DFT results

formula, symmetry, system, method, remark, highest-frequency Γ mode without LO–TO splitting [cm^-1]
BaCu2GeS3Se, No. 1, +1% biaxial strain in the (100) plane, PET-OMat-S (machine-learned potential), doubtful: this method may have relaxed the cell to another structure than the given one; without LO-TO splitting, 354
Zr3TeSe5, No. 157, on the lattice of Ti3TeSe5, rVV10, without LO-TO splitting, 260
Y2ScAg, No. 99, -, DFT (PBEsol), without LO-TO splitting, 171
TiPtSe4, No. 164, -, r²SCAN+D3(BJ), without LO-TO splitting, 298